Calculated properties

Task: estimate the r2SCAN result for Ta11NbN12 (R32).
Answer: D_calc 14.46 g cm⁻³, decomposition energy (negative if stable) 21 meV per atom, cohesion energy 7.65 eV per atom and total DOS at the Fermi energy 0.03 per eV per atom

Task: estimate the r2SCAN result for TaRu4Ga3 (I4/mmm).
Answer: D_calc 11.79 g cm⁻³, decomposition energy (negative if stable) -9 meV per atom, cohesion energy 5.72 eV per atom and total DOS at the Fermi energy 0.46 per eV per atom

Q: What does r2SCAN give for Ba6IrO2 (C2/m)?
A: The D_calc is 5.21 g cm⁻³, the decomposition energy (negative if stable) is 81 meV per atom, the cohesion energy is 4.04 eV per atom and the total DOS at the Fermi energy is 0.62 per eV per atom.

Q: What does r2SCAN+rVV10 give for Ag2PbSe3 (Cc)?
A: The D_calc is 6.61 g cm⁻³, the decomposition energy (negative if stable) is 146 meV per atom, the cohesion energy is 3.07 eV per atom and the total DOS at the Fermi energy is 0.02 per eV per atom.

Task: estimate the r2SCAN result for Y2AuS (Cmcm).
Answer: D_calc 7.41 g cm⁻³, decomposition energy (negative if stable) 2 meV per atom, cohesion energy 5.25 eV per atom and total DOS at the Fermi energy 0.48 per eV per atom

Task: estimate the r2SCAN result for SrMgAsF (P4/nmm).
Answer: D_calc 4.11 g cm⁻³, decomposition energy (negative if stable) 19 meV per atom and cohesion energy 4.11 eV per atom

Q: What does r2SCAN give for Hf16Ti16C32O (Cm) (no spin)?
A: The D_calc is 9.10 g cm⁻³, the cohesion energy is 7.51 eV per atom and the total DOS at the Fermi energy is 0.155 per eV per atom.

Task: estimate the r2SCAN+rVV10 result for AgMgCl3 (R-3).
Answer: D_calc 3.62 g cm⁻³, decomposition energy (negative if stable) 18 meV per atom and cohesion energy 3.37 eV per atom

Task: estimate the r2SCAN+rVV10 result for Y4Mg3Sn (R-3m).
Answer: D_calc 4.26 g cm⁻³, decomposition energy (negative if stable) 44 meV per atom, cohesion energy 3.61 eV per atom and total DOS at the Fermi energy 0.65 per eV per atom

Q: What does optB86b-vdW give for Pt3GeBi5 (P31m)?
A: The D_calc is 12.56 g cm⁻³, the decomposition energy (negative if stable) is 35 meV per atom and the total DOS at the Fermi energy is 0.43 per eV per atom.

Task: estimate the r2SCANh result for Ca7BiSi8Te8O48 (P312).
Answer: D_calc 4.87 g cm⁻³ and decomposition energy (negative if stable) 52 meV per atom

Task: estimate the r2SCAN+rVV10 result for Ti3InO (Cmcm).
Answer: D_calc 6.19 g cm⁻³, decomposition energy (negative if stable) 25 meV per atom, cohesion energy 5.36 eV per atom and total DOS at the Fermi energy 0.52 per eV per atom